Simulation summary

hafnium zirconate in Pc, Pt_Hf center, net spin 0 μB at charge 0 and 1 μB at charge -1; DD-r2SCAN (remark: such barriers missed their lab check, and real ones can be far lower); nonradiative electron capture barrier in the Marcus approximation, charge state 0 before capture: 0.30 eV
NH₂/NH-terminated amorphous Si₃N₄ (4.3 NH₂/nm², 4.3 NH/nm²), reaction N-H* + MoCl5 → N-MoCl4* + HCl, 1.16 nm² cell; optB88-vdW//r2SCAN+rVV10 (remark: not checked against measurements; its edge-sharing tetrahedra may be unusually reactive; one patch of a glass that a learned potential made; the adsorbed by-product has given its proton to another atom; the slab has a lower form); energy change of reaction from isolated reactants to adsorbed products: -1.11 eV; product desorption energy: 0.40 eV